r²SCAN+rVV10 gives Sc3InN2 [P63/mmc] (face: (0 0 1)) a surface energy of the lowest termination of (001) of 1.22 J/m² and a work function of the lowest termination of (001) of 4.44 eV.